## polar orthorhombic (Pca21) Hf0.5Zr0.5O2 with Er on 6.25% of the cation sites and compensating vacancies on 1.56% of the O sites, (111) film at 0% biaxial strain, one quasi-random Hf15Zr15Er2O63 cell, uniform polarization reversal with the polar and spacer layers swapping roles
LDA results
remark: not checked against measurements
energy barrier to polarisation reversal, ΔE$_{b}$: 43.1 meV per formula unit
energy of the polarization-reversed state with respect to the starting state, for a fixed dopant arrangement: 17.0 meV per formula unit
P$_{sp}$ (half the switching charge along c): 51.4 μC cm⁻²

## α-cristobalite SiO$_{2}$(101) surface with 4.9 single silanol groups per nm², Ga atom (in a molecule with no bond to the surface; bonded to C) of intact adsorbed GaMe, adsorbed at an areal density of 0.61/nm²
r2SCAN on r2SCAN+rVV10 geometries results
remark: at best metastable, as a reacted form is lower
ground-state q$_{Bader}$(Ga): 0.59 e
final-state partial charge on Ga from Bader analysis, including the charge of the core hole: 1.15 e
ΔN$_{Bader}$ of the adsorbate (core-hole state minus ground state, overestimates charge transfer): 0.23